formula & system & functional & remark & Al 2p binding energy shift relative to the average inside the defect-free amorphous Al₂O₃ [eV] \\
\hline
amorphous Al₂O₃ film on amorphous SiO₂ & Al atom (bonded to 3 O at 1.79 to 1.89 Å and 1 Al at 2.73 Å; 1.5 Å from the defect's centre; 2.1 Å into the amorphous Al2O3 from the interface) at an O vacancy (charge 0; 2.6 Å into the amorphous Al2O3 from the interface) in a stack & HSE06 ΔSCF & atoms' shifts narrowly missed their lab check; one small model of the interface; the frozen core made Al's shifts 12% off in test molecules & -0.92 \\